Calculated properties

DFT-r2SCAN predicts that orthorhombic CsN7P4 (Pnma) has an energy separation between the two highest valence bands of 0.00 eV.